Computed values

According to r2SCAN+rVV10, K2NaAlBi2 (space group Ibam) has a V/N of 33.6 Å³ per atom. According to r2SCAN+rVV10, Na2TeCl6 (space group R-3) has a V/N of 26.2 Å³ per atom. At the PBE0 level, Be3Sc2F12 (space group P213) shows a V/N of 15.5 Å³ per atom. At the r2SCAN level, IrSiP (space group Pmn21) shows a V/N of 15.2 Å³ per atom.